Formula & Method & Remark & Reaction energy at infinite separation of the adsorbed species [eV] \\
\hline
reaction Cu(CH3)* + H* → Cu* + CH4* on Al/Cu-terminated η2-CuAl(001) (axes b < c < a) & r2SCAN+rVV10//rev-vdW-DF2 & this method puts whole depositions too far uphill & 0.34 \\